| Formula | System | Functional | Remark | Result |
|---|---|---|---|---|
| CH3CH2CH2C* → CH2CH2CH2C* + H* on Ru(0001) | - | harmonic transition-state theory on r2SCAN+rVV10//rev-vdW-DF2 | the same calculation in rev-vdW-DF2 missed its lab check on barriers | log10 of the forward rate coefficient in s⁻¹ at 200 °C 6.6; log10 of the forward rate coefficient in s⁻¹ at 300 °C 7.5; log10 of the forward rate coefficient in s⁻¹ at 400 °C 8.2; log10(k_rev/s⁻¹) at 300 °C, per site at unit coverages 3.8 |
| reaction MoO2(acac)2* + O* → MoO2(acac)* + CH3C(O)2CHC(CH3)O* on Mo(321) | acac: acetylacetonate | harmonic transition-state theory on r2SCAN+rVV10//rev-vdW-DF2 | the same calculation in rev-vdW-DF2 missed its lab check on barriers; the barrier may be far too high, as the path may not begin at the reactant's lowest pose; only an estimate, as no saddle converged | log10 of the forward rate constant in site⁻¹ s⁻¹ at 200 °C and unit coverages -13.7; log10 of the forward rate constant in site⁻¹ s⁻¹ at 300 °C and unit coverages -9.1; log10 of the forward rate constant in site⁻¹ s⁻¹ at 400 °C and unit coverages -5.9; log10(k_rev/s⁻¹) at 300 °C, per site at unit coverages -17.2 |